Calculated properties

hafnon (hafnium silicate), (P(Si) + V(Si)) complex, charge 0, spin 1/2, about C1 symmetry, nucleus: P with 4 O at 1.54 to 1.55 Å, part of the defect, 4.4 Å from the atom with the most spin | DD-PBE0 on HSE06 geometries | N↑ − N↓ in the atom's Voronoi cell 0.000 electrons
hexagonal lanthanum oxide in P-3m1, (N(O) + Si(La)) complex, charge +1, spin 1/2, on the O site with 6 La at a mean 2.73 Å, about Cs symmetry, nucleus: Si with 4 O at 1.65 to 1.68 Å, part of the defect, 3.62 Å from the atom with the most spin | PBEsol on HSE06 geometries (remark: this charge is never the stable one) | N↑ − N↓ in the atom's Voronoi cell 0.000 electrons
monoclinic hafnium oxide in P21/c, (F(O) + Lu(Hf)) complex, charge -1, spin 1/2, on the O site with 3 Hf at a mean 2.08 Å, about C1 symmetry, nucleus: Hf with 7 O at 2.05 to 2.24 Å, 3.38 Å from the atom with the most spin | r2SCAN on HSE06 geometries | N↑ − N↓ in the atom's Voronoi cell 0.033 electrons
HfZrO4 (HZO) in Pc, (Ti(Hf) + H(i)) complex, polar orthorhombic phase, Hf and Zr in alternate (001) planes, charge -3, spin 1, about C1 symmetry, nucleus: Hf with 7 O at 2.04 to 2.28 Å, 3.53 Å from the atom with the most spin | PBEsol on HSE06 geometries | N↑ − N↓ in the atom's Voronoi cell 0.004 electrons